crystal	space group	system	functional	vacuum work function [eV]
LaAuAl	Imm2	(100) surface, 6.9 Å film	r2SCAN meta-GGA	3.4